Computed values

adsorbate-free Si(001)-2×1 with SB steps in the rebonded configuration, reaction NH3(g) → NH2* + H* (dissociative adsorption) at the two atoms of the upper terrace's last dimer (bare Si and bare Si), slab model with a 4.73 nm² lateral cell by r2SCAN+rVV10 (remark: the steps were kept buckled, though a level form with spins is lower in some methods) → r(N-Si), bond formed, in the product geometry 1.72 Å, r(H-Si), bond formed, in the product geometry 1.49 Å